{"compound": "substrate-free 1L-GaSe with one adsorbed N atom", "method": "dielectric-dependent range-separated hybrid r2SCAN", "remark": "the same atoms are lower as another defect; such values missed their lab check", "transition level above valence band (+1/0) [eV]": 0.51, "transition level below conduction band (+1/0) [eV]": 3.22, "transition level relative to the vacuum level (+1/0) [eV]": -6.28, "transition level above valence band (0/-1) [eV]": 2.41, "transition level below conduction band (0/-1) [eV]": 1.32, "transition level relative to the vacuum level (0/-1) [eV]": -4.38}
{"compound": "2H-MoS2", "space_group": "P63/mmc", "system": "interstitial H, net spin 0 μB at charge +1 and 1 μB at charge 0", "method": "hybrid DFT (HSE06)", "transition level above valence band (+1/0) [eV]": 0.91, "transition level below conduction band (+1/0) [eV]": 0.43}
{"compound": "MgO", "space_group": "Fm-3m", "system": "Hg on Mg's site, net spin 1 μB at charge +1 and 0 μB at charge 0", "method": "DD-r2SCAN", "transition level above valence band (+1/0) [eV]": 1.89, "transition level below conduction band (+1/0) [eV]": 6.74}
{"compound": "Ge_S defect in a free-standing 1T-HfS2 monolayer", "method": "rev-vdW-DF2", "remark": "such values missed their lab check", "transition level above valence band (+2/0) [eV]": 0.96, "transition level below conduction band (+2/0) [eV]": 0.26, "transition level relative to the vacuum level (+2/0) [eV]": -5.56}
{"compound": "ZnTe (zinc telluride)", "space_group": "F-43m", "system": "Bi_Te", "method": "DD-RSH-CAM", "remark": "spin-orbit coupling matters here, and is left out; this method missed its lab check", "transition level above valence band (+1/0) [eV]": 0.31, "transition level below conduction band (+1/0) [eV]": 2.49, "transition level above valence band (0/-1) [eV]": 0.76, "transition level below conduction band (0/-1) [eV]": 2.05}
{"compound": "HfSiO4", "space_group": "I41/amd", "system": "K on Si's site", "method": "hybrid DFT (HSE06)", "remark": "the host's gap may be too narrow", "transition level above valence band (+3/+2) [eV]": 0.89, "transition level below conduction band (+3/+2) [eV]": 6.36, "transition level above valence band (+2/+1) [eV]": 1.35, "transition level below conduction band (+2/+1) [eV]": 5.90, "transition level above valence band (-1/-3) [eV]": 3.28, "transition level below conduction band (-1/-3) [eV]": 3.97}
{"compound": "Al7BN8", "space_group": "Cm", "system": "Sc_Al, ordered-alloy cell, site 4b, N coordination number 4, mean interatomic distance to these N atoms 1.90 Å", "method": "G0W0@r2SCAN + r2SCAN relaxation energies", "remark": "less sure for a partly filled d or f shell; the host's gap may be too narrow; not converged with the cell's size; not checked against measurements", "transition level above valence band (0/-1) [eV]": 5.02}
{"compound": "3C-silicon carbide", "system": "vanadium replacing Si, N↑ − N↓ equivalent to 0 μB at q = +1 and 1 μB at q = 0", "method": "hybrid DFT (HSE06)", "transition level above valence band (+1/0) [eV]": 1.16, "transition level below conduction band (+1/0) [eV]": 1.06}
{"compound": "zinc-blende GaP", "space_group": "F-43m", "system": "Sb on Ga's site, in its lowest form at each charge", "method": "hybrid DFT (HSE06)", "remark": "not checked against measurements", "transition level above valence band (+1/0) [eV]": 1.44, "pressure coefficient of the transition level's height above the valence band (+1/0) [meV/GPa]": 16, "pressure coefficient of the transition level's depth below the conduction band (+1/0) [meV/GPa]": -36}
{"compound": "rhombohedral yttrium oxyfluoride", "system": "As_O", "method": "G0W0@r2SCAN + r2SCAN relaxation energies", "remark": "the host's gap may be too narrow; not converged with the cell's size; not checked against measurements", "transition level above valence band (+3/+1) [eV]": 3.46}
{"compound": "cubic strontium titanate", "space_group": "Pm-3m", "system": "Co_Sr", "method": "DD-RSH-CAM", "remark": "not converged with the cell's size; less sure for a partly filled d or f shell; a charge may not be stable; this method missed its lab check", "transition level above valence band (+3/+2) [eV]": 0.29, "transition level below conduction band (+3/+2) [eV]": 3.98}
{"compound": "cristobalite-like germanium diselenide", "space_group": "I-42d", "system": "Pt_Ge", "method": "G0W0@r2SCAN + r2SCAN+rVV10 relaxation energies", "remark": "spin-orbit coupling matters here, and is left out; less sure for a partly filled d or f shell; a charge may not be stable; an unsure finite-size correction; not converged with the cell's size; not checked against measurements", "transition level above valence band (-3/-4) [eV]": 2.63}
{"compound": "Ni adatom on freestanding monolayer buckled arsenene", "method": "hybrid DFT (HSE06)", "remark": "depends on the cell's size; such values missed their lab check", "transition level above valence band (+1/0) [eV]": 0.61, "transition level below conduction band (+1/0) [eV]": 1.66, "transition level relative to the vacuum level (+1/0) [eV]": -5.25}
{"compound": "baddeleyite-type hafnium oxide", "system": "H_i-O_i associate, spin-polarized, total moment 1 μB at charge state -2 and 0 μB at charge state -3, not the lowest-energy structure but a metastable one at charge state -3", "method": "hybrid DFT (HSE06)", "remark": "one charge is never the lowest (negative U); the pair isn't bound at some charges", "transition level above valence band (-2/-3) [eV]": 3.60, "transition level below conduction band (-2/-3) [eV]": 2.12}
{"compound": "HfZrO4", "space_group": "Pc", "system": "F on O's site next to interstitial H, on the O site with 1 Hf + 2 Zr neighbours at a mean 2.11 Å, net spin 1 μB at charge +1 and 0 μB at charge 0, in a metastable form at charge +1", "method": "hybrid DFT (HSE06)", "remark": "one charge is never the lowest (negative U)", "transition level above valence band (+1/0) [eV]": 1.92, "transition level below conduction band (+1/0) [eV]": 3.70}
{"compound": "α-alumina", "space_group": "R-3c", "system": "Zn_Al-Zn_Al associate, global-minimum configuration found for each charge state", "method": "DFT (r2SCAN)", "remark": "the spin is unsure; its two charges lie on unlike sites or axes; not checked against measurements", "transition level above valence band (+1/0) [eV]": 0.28, "pressure coefficient of the transition level's height above the valence band (+1/0) [meV/GPa]": 2, "pressure coefficient of the transition level's depth below the conduction band (+1/0) [meV/GPa]": 47}
{"compound": "ordered GeSe0.75S0.25", "space_group": "P-1", "system": "Rh_Ge, ordered alloy, Wyckoff position 2i with 1 S and 2 Se neighbors at an average distance of 2.53 Å", "method": "G0W0@r2SCAN + r2SCAN+rVV10 relaxation energies", "remark": "less sure for a partly filled d or f shell; a lower state may be missing; a charge may not be stable; not converged with the cell's size; not checked against measurements", "transition level above valence band (-1/-2) [eV]": 1.16}
{"compound": "α-quartz germanium dioxide", "space_group": "P3_121", "system": "Al_Ge-Y_Ge associate, global-minimum configuration found for each charge state", "method": "HSEsol", "remark": "not checked against measurements", "transition level above valence band (0/-1) [eV]": 3.08, "pressure coefficient of the transition level's height above the valence band (0/-1) [meV/GPa]": 51, "pressure coefficient of the transition level's depth below the conduction band (0/-1) [meV/GPa]": -6}
{"compound": "ordered ZnSe0.25S0.75", "space_group": "P-43m", "system": "O_i, ordered alloy", "method": "hybrid DFT (HSE06)", "remark": "a lower state may be missing; the host's gap may be too narrow; this method missed its lab check", "transition level above valence band (0/-2) [eV]": 1.89, "transition level below conduction band (0/-2) [eV]": 1.14}
{"compound": "β-silicon nitride", "space_group": "P6_3/m", "system": "C_Si-Hf_Si associate, spin-polarized, total moment 1 μB at charge state +1 and 0 μB at charge state 0, not the lowest-energy structure but a metastable one at charge state 0", "method": "hybrid DFT (HSE06)", "transition level above valence band (+1/0) [eV]": 1.03, "transition level below conduction band (+1/0) [eV]": 4.73}
{"compound": "α-quartz SiO2", "space_group": "P3221", "system": "Sn on Si's site next to interstitial Cu, in its lowest form at each charge", "method": "hybrid DFT (HSE06)", "remark": "not checked against measurements", "transition level above valence band (+2/+1) [eV]": 1.61, "pressure coefficient of the transition level's height above the valence band (+2/+1) [meV/GPa]": 81, "pressure coefficient of the transition level's depth below the conduction band (+2/+1) [meV/GPa]": 24}
{"compound": "c-silicon", "system": "N_Si-O_i associate, N↑ − N↓ equivalent to 1 μB at q = 0 and 0 μB at q = -1", "method": "HISS", "remark": "this method missed its lab check", "transition level above valence band (0/-1) [eV]": 1.27, "transition level below conduction band (0/-1) [eV]": 0.15}
{"compound": "cubic calcium fluoride", "system": "F_i, N↑ − N↓ equivalent to 0 μB at q = +1 and 1 μB at q = 0", "method": "DFT (r2SCAN)", "remark": "the spin is unsure; may be a broken-symmetry spin state; one charge would lose its carrier to a band; this method missed its lab check", "transition level above valence band (+1/0) [eV]": -0.15, "transition level below conduction band (+1/0) [eV]": 8.18}
{"compound": "N on O's site in amorphous Ga-Zn oxide (Ga:Zn = 1:1)", "system": "at an O site originally bonded to Ga at 1.86 Å, Ga at 1.87 Å, Zn at 1.93 Å", "method": "hybrid DFT (HSE06)", "remark": "a learned potential made the glass; not checked against measurements, and a related check on crystals missed; one site in one model", "transition level above valence band (+1/-1) [eV]": 1.45}